First-principles data

crystal, system, method, remark, free-surface segregation energy from a substitutional site in bulk Cu (negative if bound) (solute at its most stable site on either fracture surface) [eV]
Mg dopant at the fcc-Cu Σ17[001](410) STGB, areal solute density 1/0.79 nm⁻², DFT-r2SCAN, not checked against measurements, -0.92